First-principles data

- ordered Mo₀.₇₅W₀.₂₅O₃ (Cm), +2.4% (001) biaxial strain, out-of-plane dimension fixed: GGA-PBEsol static dielectric constant 13.7
- magnesium orthosilicate (Cmc2₁): GGA-PBEsol static dielectric constant 15.6; vs measured: Mg2SiO4 (forsterite, Pnma): static permittivity 6.2 (298 K)
- β-Ga2O3 (C2/m), -1% biaxial strain in the (001) plane: GGA-PBEsol static dielectric constant 11.8; vs measured: unstrained Ga2O3 (C2/m): static permittivity 10.2
- ZnBe₄S₂Se₃ (Imm2): GGA-PBEsol static dielectric constant 8.2
- SrSb2SnO6 (R3): r2SCAN meta-GGA (remark: doubtful) static dielectric constant 7.1
- Na3In3Se2S4 (C2/m): GGA-PBEsol static dielectric constant 15.0
- BaRaCaSeO₆ (F4̄3m), at the lattice parameters of BaRaCaTeO₆: r2SCAN meta-GGA static dielectric constant 21.3
- SrSb₂HfO₆ (R3): GGA-PBEsol static dielectric constant 9.8
- YAgSSe (Cmm2), +2.25% uniaxial deformation along [010]: r2SCAN+D3(BJ)-ATM (remark: doubtful) static dielectric constant 17.8
- MgNa₂SnS₄ (I4̄): GGA-PBEsol (remark: doubtful: it relaxed to a cell whose proportions differ from the given one's by over 8%) static dielectric constant 7.9
- SrHSCl (P63mc): GGA-PBEsol static dielectric constant 5.5
- KClF2 (R-3m): GGA-PBEsol static dielectric constant 6.1